DFT results

- α-CaF2: PBE+D3 E_form -3.99 eV per atom; vs measured: formation enthalpy = -1228 kJ/mol (298 K)
- lorándite TlAsS2: rev-vdW-DF2 E_form -0.30 eV per atom
- GdPdBi (F-43m): DFT (r2SCAN) E_form -1.02 eV per atom
- ErCl3 (No. 12): HSE06+D3 E_form -2.57 eV per atom; vs measured: formation enthalpy = -970 kJ/mol (298 K)
- LuRh2 Laves phase: DFT (r2SCAN) E_form -0.78 eV per atom
- triclinic TlSbS2: r²SCANh E_form -0.42 eV per atom
- CrB-type PrNi: AM05 E_form -0.24 eV per atom; vs measured: formation enthalpy = -0.291 eV/atom (298 K, high temperature calorimetry)
- perovskite KMgF3 (No. 221): B3LYP E_form -3.58 eV per atom